compound & theory & remark & energy of Co in the substitutional position above its ground-state configuration there [eV] & energy of the Co–vacancy pair on the Cu lattice sites above the Co ground-state configuration there [eV] & energy of the Co interstitial/interstitialcy relative to the lowest-energy Co configuration there [eV] \\
\hline
diffusion of Co along the fcc Cu Σ5 (210)[001] symmetric tilt GB & RPBE & the same calculation in r2SCAN missed its lab check & 0.00 & 0.45 & 0.30 \\